Q: What does DFT (r2SCAN) give for CaMn2O4 (Pbcm)?
A: The depth of absorption at 30.4 nm by TDDFT is 13.7 nm, the depth of absorption at 58.4 nm by TDDFT is 8.9 nm, the reflectance at 30.4 nm by TDDFT is 2.37 % and the reflectance at 58.4 nm by TDDFT is 7 %.